Computed values

Task: estimate the r2SCAN meta-GGA result for interstitial H in amorphous In-Si oxide (In:Si = 5:1) (charge -1, with H bonded to In at 1.70 Å, and 2.50 Å from the nearest O) (remark: a learned potential made the glass; this method's wavenumbers just missed their lab check).
Answer: ω_max of H (harmonic) 1914 1/cm and Bader charge on H -0.34 e

Q: What does r2SCAN meta-GGA give for an O vacancy holding one H in amorphous In-Sc oxide (In:Sc = 5:1) (charge q = +1, H threefold coordinated to In at 2.02, 2.18 and 2.27 Å, with its closest O 2.51 Å away) (remark: a learned potential made the glass; this method's wavenumbers just missed their lab check)?
A: The ω_max of H (harmonic) is 1165 1/cm and the Bader charge on H is -0.53 e.

Task: estimate the r2SCAN meta-GGA result for H_i in a-In-Y-O (In:Y = 5:1) (charge state -1, H–In bonds 1.96 and 2.02 Å, H–Y bond 2.28 Å, shortest H–O distance 2.50 Å) (remark: a learned potential made the glass; this method's wavenumbers just missed their lab check).
Answer: ω_max of H (harmonic) 1265 1/cm and Bader charge on H -0.53 e

Task: estimate the r2SCAN meta-GGA result for H_O (one H on an O site) in amorphous In-Ga-Sn oxide with In:Ga:Sn = 1:1:1 (q = -1, H–In = 1.73 Å, nearest O at 2.35 Å from H) (remark: a learned potential made the glass; this method's wavenumbers just missed their lab check).
Answer: ω_max of H (harmonic) 1757 1/cm and Bader charge on H -0.36 e